Task: estimate the rev-vdW-DF2//r²SCAN+rVV10 result for the reaction C5H9O2* + H2 → tBuCOOH + H* at a full inhibitor layer of pivalic acid (bound by tBuCOOH + OH* → C5H9O2* + H2O; 2.8 per nm²) on a-SiO2 (4.1 OH/nm²) (A = 1.45 nm² per cell) (remark: r2SCAN+rVV10 missed its lab check on layers' densities and losses; one patch of a glass that a learned potential made; the slab has a lower form).
Answer: activation barrier (from the adsorbed state) 1.83 eV, transition-state energy (relative to the separated reactants) 1.70 eV, reaction energy (from the separated reactants to the adsorbed products) 0.54 eV, reaction energy (from the separated reactants to the separated products) 1.02 eV and desorption energy of the gaseous product 0.49 eV

Task: estimate the rev-vdW-DF2//r²SCAN+rVV10 result for the reaction Si-H* + HfCp(OMe)3 → Si-Hf(C5H5)(OMe)2* + MeOH (HfCp(OMe)3 = (cyclopentadienyl)trimethoxohafnium) on H-passivated Si(100)-2×1 with each dimer atom bonded to one H (A = 1.18 nm² per cell) (remark: r2SCAN+rVV10 missed its lab check on barriers).
Answer: activation barrier (from the adsorbed state) 1.14 eV and transition-state energy (relative to the separated reactants) 0.61 eV